DFT results

With PBE, we obtain for Al4P3As [P-4m2] ((001) biaxial strain, ε = +0.75%) (remark: doubtful) a directional harmonic mean hole mass ⟨1/mh*⟩⁻¹ of 0.316 mₑ.
Calculations on SrSnHf2O6 [P4/mmm] with PBEsol (remark: doubtful) yield an average electron effective mass of 0.47 mₑ.
In experiments on SiRu (phase not stated), the formation enthalpy is -15.9 kcal/mol (298 K). Calculations on SiRu [R-3m] with SevenNet-0 (machine-learned potential) yield a ΔHf of -0.6 eV/atom.
Calculations on Mg3HgF8 [C2/m] with LAK (remark: doubtful) yield a directional harmonic mean hole mass ⟨1/mh*⟩⁻¹ of 7.001 mₑ.
With PBEsol, we obtain for Sn3Ge3Si2 [P3m1] ((11-20) biaxial strain, ε = +1%) a cell length a of 4.214 angstrom, a c-axis lattice parameter of 13.94 angstrom, a calculated density of 4.921 g/cm3, an average nearest-neighbor distance of 2.540 angstrom, a shortest bond length from Si to its first coordination sphere of 2.386 angstrom and a maximum distance from Si to its first-shell neighbors of 2.595 angstrom.
With optB88-vdW, we obtain for WVC2 [Pmm2] (+1% biaxial strain in the (001) plane) a DOS within ~0.2 eV of EF of 0.763 states/eV per atom, a mean Fermi velocity ⟨vF⟩ of 2.904 10⁵ m/s, a total energy per atom referenced to zero strain of 4.212 meV/atom and a direction-averaged in-plane stress σip (positive for tension) of 6.816 GPa.
Calculations on CsBa2AsCl2 [P-6m2] (+2.25% strain along [11-20], no Poisson relaxation) with GW (G0W0@PBE) yield a computed lowest direct band-gap energy E_dir of 1.737 eV.
With WC, we obtain for MnCoSn2 [Fm-3m] ((111) plane strained biaxially by -2.4%, remaining dimensions unchanged) (remark: not the ground state) a DOS within ~0.2 eV of EF of 0.750 states/eV per atom, a mean Fermi velocity ⟨vF⟩ of 2.259 10⁵ m/s, a spin polarization near the Fermi level of 51.22 % and a maximum site-projected spin moment of 0.375 μB.
Calculations on Al4Se3S [P3m1] with PET-OMAD-S+D3(BJ) (machine-learned potential) (remark: without LO-TO splitting) yield a highest optical phonon frequency at Γ of 468 cm⁻¹.
With PW91, we obtain for NiAl2 [P-3m1] (-0.8% [0001] uniaxial strain) (remark: doubtful) a mean Fermi velocity ⟨vF⟩ of 5.833 10⁵ m/s.
With PBE+D3(BJ), we obtain for IrPtS2Te2 [Cm] ((001) biaxial strain, ε = +0.75%) a cell length a of 11.78 angstrom, a b-axis lattice constant of 3.803 angstrom, a c-axis lattice parameter of 6.546 angstrom, a calculated density of 9.703 g/cm3, an average nearest-neighbor distance of 2.500 angstrom and a shortest bond length from Te to its first coordination sphere of 2.596 angstrom.
Calculations on rhombohedral LiNbO3 [R3c] with PBEsol (remark: doubtful) yield an average electron effective mass of 1.42 mₑ.